Calculated properties

- a-Zr2Al2O7, reaction Al-O + HF → Al-F + H-O of one molecule with one Al-O bond, at one 1.76 Å bond picked for a low product, with the attacked Al bonded to 4 O, and the leaving O to 3 Al at angles of 116° and 141° to the bond, in the product: r2SCAN+rVV10 (remark: a learned potential made the glass; other bonds change too; the molecule splits at another bond first; the attacked bond doesn't fully break) Bader charge on the attacked Al atom 2.51 e, leaving O Bader charge -1.53 e, q_Bader(F of the molecule) -0.91 e, QTAIM charge of the transferred H atom 0.64 e
- a-AlN, reaction Al-N + HF → Al-F + H-N of one molecule with one Al-N bond, at one 2.04 Å bond picked for a low transition state, with the attacked Al bonded to 4 N, and the leaving N to 4 Al at angles of 87°, 114° and 116° to the bond, before the molecule comes: r2SCAN+rVV10 (remark: a learned potential made the glass) Bader charge on the attacked Al atom 2.39 e, leaving N Bader charge -2.38 e
- amorphous MgAl2O4, reaction Al-O + H2O → Al-OH + H-O of one molecule with one Al-O bond, at one 1.75 Å bond picked for a low product, with the attacked Al bonded to 4 O, and the leaving O to 2 Al and 1 Mg at angles of 96° and 132° to the bond, before the molecule comes: r2SCAN+rVV10 (remark: a learned potential made the glass) Bader charge on the attacked Al atom 2.47 e, leaving O Bader charge -1.66 e
- a-Al3O3N, reaction Al-N + H2O → Al-OH + H-N of one molecule with one Al-N bond, at one 1.88 Å bond picked for a low product, with the attacked Al bonded to 4 O and 1 N, and the leaving N to 4 Al at angles of 89°, 109° and 110° to the bond, before the molecule comes: r2SCAN+rVV10 (remark: a learned potential made the glass) Bader charge on the attacked Al atom 2.49 e, leaving N Bader charge -2.37 e
- amorphous Al2SiO5, reaction Al-O + H2O → Al-OH + H-O of one molecule with one Al-O bond, at one 1.87 Å bond picked as typical, with the attacked Al bonded to 5 O, and the leaving O to 4 Al at angles of 84°, 123° and 138° to the bond, in the product: r2SCAN+rVV10 (remark: a learned potential made the glass; other bonds change too) Bader charge on the attacked Al atom 2.51 e, leaving O Bader charge -1.49 e, q_Bader(O of the molecule) -1.50 e, QTAIM charge of the transferred H atom 0.62 e
- amorphous Al2O3, reaction Al-O + H2 → Al-H + H-O of one molecule with one Al-O bond, at one 1.83 Å bond picked as typical, with the attacked Al bonded to 5 O, and the leaving O to 3 Al at angles of 98° and 107° to the bond, in the product: r2SCAN+rVV10 (remark: a learned potential made the glass; other bonds change too) Bader charge on the attacked Al atom 2.48 e, leaving O Bader charge -1.49 e, Bader charge of the molecule's attacking hydrogen -0.78 e, QTAIM charge of the transferred H atom 0.63 e
- a-HfAl2O5, reaction Al-O + NH3 → Al-NH2 + H-O of one molecule with one Al-O bond, before exposure to the molecule, at a single typical 1.85 Å bond, target Al 5-fold coordinated by O, leaving O 3-fold by Al at 100° and 131° to the bond: r2SCAN+rVV10 (remark: a learned potential made the glass) Bader charge on the attacked Al atom 2.50 e, leaving O Bader charge -1.66 e